Simulation summary

compound & symmetry & case & method & calculated smallest direct gap [eV] \\
\hline
ordered Sn$_{0.5}$Ge$_{0.5}$S$_{0.5}$Se$_{1.5}$ & P2$_1$/m & atomically thin sheet, 1 layer thick & HSE06+D3 & 1.136 \\